DFT results

r2SCAN+rVV10 predicts that triclinic AsS₅Cl (P1) has a mean Bader atomic volume of arsenic of 22.4 Å^3, a mean Bader atomic volume of sulfur of 25.7 Å^3 and a mean Bader atomic volume of chlorine of 30.4 Å^3.

r2SCAN+rVV10 gives triclinic C₁₆H₁₈Se₂ (P-1) a mean Bader atomic volume of carbon of 10.4 Å^3, a mean Bader atomic volume of hydrogen of 6.6 Å^3 and a mean Bader atomic volume of selenium of 30.2 Å^3.

r²SCAN predicts that orthorhombic Ta₅Nb₂V intermetallic (Pbam) has a mean Bader atomic volume of tantalum of 18.6 Å^3, a mean Bader atomic volume of niobium of 17.2 Å^3 and a mean Bader atomic volume of vanadium of 13.7 Å^3.

r²SCAN gives Ca5In4Ge (P4/mmm) a mean Bader atomic volume of calcium of 15.3 Å^3, a mean Bader atomic volume of indium of 40.2 Å^3 and a mean Bader atomic volume of germanium of 36.3 Å^3.

r²SCAN gives rhombohedral Sc₄MgGa₃ intermetallic (R-3m) a mean Bader atomic volume of scandium of 13.0 Å^3, a mean Bader atomic volume of magnesium of 8.1 Å^3 and a mean Bader atomic volume of gallium of 31.7 Å^3.

r²SCAN gives La3NiGa10 (Pmmm) a mean Bader atomic volume of lanthanum of 23.3 Å^3, a mean Bader atomic volume of nickel of 14.9 Å^3 and a mean Bader atomic volume of gallium of 20.1 Å^3.

r²SCAN predicts that tetragonal LaNpSn₆ intermetallic (P4/mmm) has a mean Bader atomic volume of lanthanum of 22.8 Å^3, a mean Bader atomic volume of neptunium of 23.2 Å^3 and a mean Bader atomic volume of tin of 28.0 Å^3.

r²SCAN predicts that orthorhombic Ni₂IrZn₈ intermetallic (Cmmm) has a mean Bader atomic volume of nickel of 13.2 Å^3, a mean Bader atomic volume of iridium of 20.5 Å^3 and a mean Bader atomic volume of zinc of 12.9 Å^3.

r2SCAN+rVV10 gives orthorhombic barium gold tin telluride BaAu₂SnTe₄ (I222) a mean Bader atomic volume of barium of 30.1 Å^3, a mean Bader atomic volume of gold of 28.6 Å^3, a mean Bader atomic volume of tin of 24.1 Å^3 and a mean Bader atomic volume of tellurium of 40.0 Å^3.

r2SCAN+rVV10 predicts that monoclinic cesium calcium chloride Cs₂Ca₃Cl₈ (C2/m) has a mean Bader atomic volume of cesium of 38.6 Å^3, a mean Bader atomic volume of calcium of 13.2 Å^3 and a mean Bader atomic volume of chlorine of 36.4 Å^3.

r2SCAN+U gives trigonal sodium manganese aluminum fluoride NaMnAlF₆ (P-31c) a mean Bader atomic volume of sodium of 7.5 Å^3, a mean Bader atomic volume of manganese of 10.4 Å^3, a mean Bader atomic volume of aluminum of 3.0 Å^3 and a mean Bader atomic volume of fluorine of 13.9 Å^3.

r²SCAN predicts that La2Ni3Al5 (Ibam) has a mean Bader atomic volume of lanthanum of 21.8 Å^3, a mean Bader atomic volume of nickel of 23.1 Å^3 and a mean Bader atomic volume of aluminum of 13.7 Å^3.

r²SCAN gives tetragonal Ta₄NiPt intermetallic (P4/mcc) a mean Bader atomic volume of tantalum of 16.2 Å^3, a mean Bader atomic volume of nickel of 14.8 Å^3 and a mean Bader atomic volume of platinum of 19.6 Å^3.

r²SCAN predicts that tetragonal TiMoPt₂ intermetallic (P4/mmm) has a mean Bader atomic volume of titanium of 9.2 Å^3, a mean Bader atomic volume of molybdenum of 14.4 Å^3 and a mean Bader atomic volume of platinum of 18.5 Å^3.

r2SCAN+rVV10 predicts that C16H32In2N4 (P-1) has a mean Bader atomic volume of nitrogen of 10.9 Å^3, a mean Bader atomic volume of hydrogen of 7.6 Å^3, a mean Bader atomic volume of indium of 22.3 Å^3 and a mean Bader atomic volume of carbon of 9.3 Å^3.

r²SCAN gives trigonal rubidium magnesium cadmium fluoride Rb₃MgCd₂F₉ (P-3m1) a mean Bader atomic volume of rubidium of 23.8 Å^3, a mean Bader atomic volume of magnesium of 4.5 Å^3, a mean Bader atomic volume of cadmium of 13.6 Å^3 and a mean Bader atomic volume of fluorine of 14.8 Å^3.